HSE06 on r²SCAN geometries gives a Zn atom (bonded to 4 O at 1.93 to 2.09 Å) in low-density amorphous structure of InGaZnO4 at 5.24 grams per cubic centimetre (defect-free, quenched sample 5) (remark: such values missed their lab check; a learned potential made the glass) a quadrupole coupling C_Q of ⁶⁷Zn of -23.9 MHz.